compound & symmetry & functional & result \\
\hline
barium gallium aluminum silicide (Ba3GaAlSi2) & Imm2 & r²SCAN & stiffness matrix element C44 22.7 GPa; stiffness matrix element C55 13.6 GPa; stiffness matrix element C66 34.3 GPa \\
Sc6P2Se3S & C2/m & r²SCAN & stiffness matrix element C44 88.3 GPa; stiffness matrix element C55 56.2 GPa; stiffness matrix element C66 49.9 GPa; stiffness matrix element C15 16.7 GPa; stiffness matrix element C25 -9.2 GPa; stiffness matrix element C35 -8.0 GPa \\